Computed values

crystal  space group  system  method  remark  near-Fermi-level density of states (DOS, window half-width ≈ 0.4 eV) [states/eV per atom]  degree of spin polarisation around EF [%]  net μ_spin per cell [μB]  highest spin moment of any atom [μB]
Co21B6Ge2  Fm-3m, cubic  Mn_Co (next to 12 Co), 1 in 21  DFT (PBEsol)  doubtful  1.205  -16.84  12.16  1.882